First-principles data

According to optB88-vdW//rev-vdW-DF2, Ru(0001): cyclo[C(CH₂CH₃)(O)CHCHCHCHCH]* → cyclo[C(CH₂CH₃)(O)CHCCHCHCH]* + H* (remark: not checked against measurements) has a ΔEr (each adsorbed species calculated separately) of 0.38 eV.
At the r²SCAN+rVV10 level, the reaction GaCl3 → GaCl2* + Cl* at a full inhibitor layer of aniline (bound by aniline → C6H6N* + ½ H2; 2.6 per nm²), less one molecule per cell, on bare Mo(110) (1.54 nm² cell) (remark: not checked against measurements; other bonds change too) shows a reaction energy to the adsorbed products, relative to the separated reactants of -4.33 eV.
At the r²SCAN+rVV10//rev-vdW-DF2 level, the elementary step SiCl₂OH* → SiClOH* + Cl* on Si-terminated MoSi₂(10-11) (hexagonal phase) (remark: not checked against measurements) shows a ΔEr (each adsorbed species calculated separately) of -0.44 eV.
According to optB88-vdW//rev-vdW-DF2, dissociation of adsorbed CH₃N into CH₂N* and H* on Si-terminated CoSi₂(111) (remark: not checked against measurements) has a ΔEr (each adsorbed species calculated separately) of -0.11 eV.